When Mg2PN3 (Cmc21) is calculated with DFT-r2SCAN, the slope of the CB edge energy vs. temperature at room temperature in a fixed cell is -0.33 meV/K, the fixed-lattice zero-point renormalisation of the conduction band edge is -201 meV and the conduction band edge shift at room temperature (fixed lattice) is -252 meV.